Calculated properties

bcc iron, substitutional Ru
functional: DFT (PBEsol)
remark: the same calculation in RPBE missed its lab check
relaxation volume: 4.5 Å³
biaxial strain coefficient of the formation energy, (110) plane, tensile strain positive: -78 meV/%
dE_f/dε (uniaxial stress ∥ [100], tensile ε > 0): -19 meV/%

fcc rhodium, substitutional Cd
functional: DFT (r2SCAN)
remark: the same calculation in PBEsol missed its lab check
relaxation volume: 4.8 Å³
biaxial strain coefficient of the formation energy, (111) plane, tensile strain positive: -123 meV/%
dE_f/dε (uniaxial stress ∥ [100], tensile ε > 0): -32 meV/%

C-type scandium oxide, O vacancy, in its lowest form at each charge
functional: DFT (r2SCAN)
remark: not checked against measurements
trace of the relaxation volume tensor for q = +1, E_F at the VBM: 0.7 Å³
relaxation volume of the defect with charge +1, electron chemical potential at the CBM: 2.0 Å³

zinc-blende SiGe [F-43m], Mn on Si's site, an ordered alloy, in its lowest form at each charge
functional: DFT (r2SCAN)
remark: not checked against measurements
trace of the relaxation volume tensor for q = -1, E_F at the VBM: 5.0 Å³
relaxation volume of the defect with charge -1, electron chemical potential at the CBM: 7.8 Å³
linear strain dependence of the formation energy under in-plane biaxial tension on (001), defect charge -1, Fermi level pinned at the valence band edge: -34 meV/%
strain derivative of the defect formation energy for uniaxial stress along [110] (tensile strain positive), charge state -1, E_F at the VBM, minimum over defect orientations: -16 meV/%
formation energy change per unit tensile strain under [110] uniaxial stress, highest value over orientations, q = -1, E_F at the valence band maximum: -16 meV/%

ruthenium monosilicide [No. 221], Si self-interstitial, in an open site, not as a dumbbell, lowest such form found
functional: DFT (r2SCAN)
relaxation volume in a 108-site supercell: 24.8 Å³

HfZrO4 [Pc], Sb on Hf's site, an ordered alloy, in its lowest form at each charge
functional: DD-r2SCAN
remark: not checked against measurements
trace of the relaxation volume tensor for q = -1, E_F at the VBM: 9.6 Å³
relaxation volume of the defect with charge -1, electron chemical potential at the CBM: 7.4 Å³
linear strain dependence of the formation energy under in-plane biaxial tension on (001), defect charge -1, Fermi level pinned at the valence band edge: -216 meV/%
strain derivative of the defect formation energy under uniaxial tension along [100], charge state -1, Fermi level at the VBM: -53 meV/%

cubic diamond (carbon), defect pair of a H interstitial and substitutional N, in its lowest form at each charge
functional: DD-r2SCAN
trace of the relaxation volume tensor for q = +1, E_F at the VBM: 4.5 Å³
relaxation volume of the defect with charge +1, electron chemical potential at the CBM: 5.4 Å³
linear strain dependence of the formation energy under in-plane biaxial tension on (001), defect charge +1, Fermi level pinned at the valence band edge: -235 meV/%
strain derivative of the defect formation energy for uniaxial stress along [110] (tensile strain positive), charge state +1, E_F at the VBM, minimum over defect orientations: -229 meV/%
formation energy change per unit tensile strain under [110] uniaxial stress, highest value over orientations, q = +1, E_F at the valence band maximum: -4 meV/%

IGZO [No. 10], defect pair of an O self-interstitial and a H interstitial, with its cations ordered, in its lowest form at each charge
functional: hybrid DFT (HSE06)
remark: not checked against measurements
trace of the relaxation volume tensor for q = +1, E_F at the VBM: 15.9 Å³
relaxation volume of the defect with charge +1, electron chemical potential at the CBM: 19.6 Å³
linear strain dependence of the formation energy under in-plane biaxial tension on (001), defect charge +1, Fermi level pinned at the valence band edge: 4 meV/%
strain derivative of the defect formation energy under uniaxial tension along [100], charge state +1, Fermi level at the VBM: -38 meV/%

diamond-cubic Ge [Fd-3m], interstitial vanadium (V, which isn't a vacancy), in the lowest form on its migration path
functional: DFT (PBEsol)
remark: the same calculation in r2SCAN missed its lab check
trace of the relaxation volume tensor for q = +2, E_F at the VBM: 11.9 Å³
relaxation volume of the defect with charge +2, electron chemical potential at the CBM: 26.0 Å³

beta-silicon nitride, defect pair of an O atom occupying a N lattice site and a Mg atom occupying a Si lattice site, in its lowest form at each charge
functional: DD-r2SCAN
remark: not checked against measurements
trace of the relaxation volume tensor for q = -1, E_F at the VBM: 7.2 Å³
relaxation volume of the defect with charge -1, electron chemical potential at the CBM: 5.0 Å³
linear strain dependence of the formation energy under in-plane biaxial tension on (001), defect charge -1, Fermi level pinned at the valence band edge: -137 meV/%
strain derivative of the defect formation energy for uniaxial stress along [100] (tensile strain positive), charge state -1, E_F at the VBM, minimum over defect orientations: -86 meV/%
formation energy change per unit tensile strain under [100] uniaxial stress, highest value over orientations, q = -1, E_F at the valence band maximum: 2 meV/%

4H-SiC [P63mc], B on C's site next to B on Si's site, in its lowest form at each charge
functional: DD-r2SCAN
remark: not checked against measurements
trace of the relaxation volume tensor for q = -1, E_F at the VBM: -0.9 Å³
relaxation volume of the defect with charge -1, electron chemical potential at the CBM: -1.4 Å³
linear strain dependence of the formation energy under in-plane biaxial tension on (001), defect charge -1, Fermi level pinned at the valence band edge: 69 meV/%
strain derivative of the defect formation energy for uniaxial stress along [100] (tensile strain positive), charge state -1, E_F at the VBM, minimum over defect orientations: 14 meV/%
formation energy change per unit tensile strain under [100] uniaxial stress, highest value over orientations, q = -1, E_F at the valence band maximum: 34 meV/%

wurtzite aluminum nitride [No. 186], Au interstitial, in the lowest form on its migration path
functional: hybrid DFT (HSE06)
remark: a rival form or path lies close; not checked against measurements
trace of the relaxation volume tensor for q = -1, E_F at the VBM: 24.4 Å³
relaxation volume of the defect with charge -1, electron chemical potential at the CBM: 17.4 Å³

zirconium silicate [No. 141], defect pair of the O vacancy and a Cl atom occupying an O lattice site, in the lowest form on its migration path
functional: hybrid DFT (HSE06)
remark: not checked against measurements
trace of the relaxation volume tensor for q = +3, E_F at the VBM: 10.5 Å³
relaxation volume of the defect with charge +3, electron chemical potential at the CBM: 23.7 Å³

theta-copper dialuminide, Ge atom occupying an Al lattice site
functional: RPBE
remark: not checked against measurements
relaxation volume: 1.4 Å³
biaxial strain coefficient of the formation energy, (001) plane, tensile strain positive: 9 meV/%
dE_f/dε (uniaxial stress ∥ [100], tensile ε > 0): 3 meV/%

zinc-blende InP [F-43m], Si on In's site, in its lowest form at each charge
functional: hybrid DFT (HSE06)
trace of the relaxation volume tensor for q = +1, E_F at the VBM: -15.8 Å³
relaxation volume of the defect with charge +1, electron chemical potential at the CBM: -1.6 Å³
linear strain dependence of the formation energy under in-plane biaxial tension on (001), defect charge +1, Fermi level pinned at the valence band edge: 63 meV/%
strain derivative of the defect formation energy under uniaxial tension along [110], charge state +1, Fermi level at the VBM: 31 meV/%

HfO2 [Pca21], Mg on Hf's site next to N on O's site, in its lowest form at each charge
functional: DFT (r2SCAN)
remark: not checked against measurements
trace of the relaxation volume tensor for q = +2, E_F at the VBM: 3.4 Å³
relaxation volume of the defect with charge +2, electron chemical potential at the CBM: 6.9 Å³